Computed values

| Formula | Space group | Case | Theory | Remark | Result | measured |
|---|---|---|---|---|---|---|
| ZnGaAl | R-3m | - | PBEsol | - | enthalpy of formation 0.0 eV/atom | - |
| BaCaTi2O6 | Fm-3m | on the lattice of BaSrTi2O6 | PBEsol | - | lowest zone-centre optic mode frequency (negative when imaginary) -164.8 cm-1; direction-averaged optical dielectric constant 6.597; isotropically averaged refractive index n(λ → ∞) 2.568; n_e − n_o 0.000 | - |
| Li2Fe2PAs | P4mm | +1% equibiaxial strain in (110) | PBEsol | - | mean atomic volume 14 A^3/atom | - |
| minrecordite (CaZnC2O6) | - | - | LDA+U | - | mean atomic volume 10 A^3/atom | - |
| CeZr | R-3m | +0.5% equibiaxial strain in (0001) | PBE | - | N(E) within ~0.2 eV of E_F 2.563 states/eV per atom; ⟨v_F⟩ 2.437 10⁵ m/s; energy relative to the unstrained structure 0.263 meV per atom; average in-plane stress (tensile positive) 0.560 GPa | - |
| MnFe2Pd3 | P2/m | keeping the MnFe2Ni3 lattice | LDA | - | net magnetic moment μ 1.4 μ_B/atom | - |
| Ge3N2 | R-3m | - | PET-MAD-S 1.6 (machine-learned potential) | - | enthalpy of formation 0.6 eV/atom | - |
| SrGa2In2 | Imm2 | -0.8% equibiaxial strain in (010) | r²SCAN+D3(BJ) | - | N(E) within ~0.2 eV of E_F 0.279 states/eV per atom | - |
| BaSrCaMgSi2O8 | P3m1 | -3% uniaxial strain along [0001] | PBE | - | mean atomic volume 13 A^3/atom | - |
| B4NP2As | Amm2 | under 12 GPa pressure | PET-OMat-S (machine-learned potential) | - | mean atomic volume 10 A^3/atom | - |
| Mg3H4Se5 | P-3m1 | - | HSE06 | - | calculated electronic band gap 3.5 eV | - |
| WO3 | P-42_1m | - | SCAN | doubtful: it includes the strain energy of another functional's geometry | enthalpy of formation -2.3 eV/atom | WO3 (P21/c): formation enthalpy = -200 kcal/mol |
| BaTi2Sb2S | P4/mmm | +1.6% [001] uniaxial strain, lateral dimensions fixed | PBEsol | - | N(E) within ~0.2 eV of E_F 0.940 states/eV per atom; spin polarization P close to the Fermi level 29.07 %; maximum spin magnetic moment on a single atom 0.517 Bohr magnetons; energy relative to the unstrained structure 1.608 meV per atom; uniaxial stress (tension positive) 1.288 GPa | - |
| MnS | Fm-3m | at 2 GPa | LDA | doubtful: it includes the strain energy of another functional's geometry | enthalpy relative to the NiAs-type phase 244.0 meV per atom | - |
| alpha-CsSO2F | - | - | WC | - | calculated lowest direct band-gap energy E_dir 4.684 eV | - |
| YGa3 | Pm-3m | - | PBE | - | N(E) within ~0.2 eV of E_F 0.404 states/eV per atom; Voigt–Reuss–Hill shear modulus 36.60 GPa; Young's modulus (Voigt–Reuss–Hill average) 92.69 GPa; C11 114.3 GPa; C12 41.93 GPa; C44 36.90 GPa | - |